Computed values

HfZr2SnO8 (I-42m)
functional: optB88-vdW
mean electron effective mass: 0.81 m_e

GeTi2O6 (C2)
functional: PBEsol
remark: doubtful
mean electron effective mass: 1.84 m_e

CuScF4 (R-3m)
functional: PBE
mean electron effective mass: 0.60 m_e

ordered CuGa0.5Al0.5O2 (P-3m1)
functional: SCAN
mean electron effective mass: 0.56 m_e

SrCaTiO4 (I4mm), (001) biaxial strain, ε = -2%
functional: PBE
remark: doubtful
mean electron effective mass: 0.58 m_e

LiBiO3 (R-3c)
functional: PBEsol
mean electron effective mass: 0.54 m_e

ordered Mg0.75Cd0.25O (Pm-3m), (111) biaxial strain, ε = -1%
functional: r2SCAN
mean electron effective mass: 0.29 m_e

ordered Sn0.5Ge0.5TiO4 (P3), at 6 GPa
functional: GLLB-SC
mean electron effective mass: 1.53 m_e

La4Zr3O12 (R-3)
functional: PBEsol
mean electron effective mass: 1.47 m_e

YLuTa2O8 (C2), +2.4% biaxial strain in the (001) plane
functional: PBE
mean electron effective mass: 1.58 m_e

ordered In0.75Ga0.25P (P-43m), (001) biaxial strain, ε = -3%
functional: PBE+D3
mean electron effective mass: 0.08 m_e

ordered AgCl0.6I0.4 (Immm), +3% (001) biaxial strain, out-of-plane dimension fixed
functional: PBEsol
mean electron effective mass: 0.20 m_e